First-principles data

CuP4 in P21/c / LDA (remark: doubtful: it includes the strain energy of another functional's geometry) / formation energy per atom 0.0 eV per atom
orthorhombic VMoSi$_2$Ge$_2$ in Aem2 / GGA-PBEsol / formation energy per atom -0.4 eV per atom